{"compound": "Be2CuNi2", "space_group": "I4mm, No. 107", "method": "r2SCAN", "E_f [eV atom⁻¹]": -0.30}
{"compound": "TiCuTlTe3", "space_group": "P21/m, No. 11", "method": "r2SCAN", "E_f [eV atom⁻¹]": -0.56}
{"compound": "SbTe", "space_group": "P-3m1, No. 164", "method": "rev-vdW-DF2", "E_f [eV atom⁻¹]": -0.10}
{"compound": "CuAu-ordered CuAlSe2", "space_group": "P-4m2", "method": "HSE06", "E_f [eV atom⁻¹]": -0.80}